When RbHgCdF₆ (space group F-43m) is calculated with DFT-r2SCAN (remark: the magnetic order is undecided), the total magnetic moment per atom is 0.03 μ_B/atom.

We ran r2SCAN+U on Tl2Ni2O7 (space group Fd-3m) and found that its total magnetic moment per atom is 0.00 μ_B/atom.

When NaCu₂ScB₂S₆ (space group P-3) is calculated with HSEsol, the total magnetic moment per atom is 0.00 μ_B/atom.

We ran DFT-r2SCAN on Mg2Mn3O8 (space group C2/m) and found that its total magnetic moment per atom is 0.00 μ_B/atom.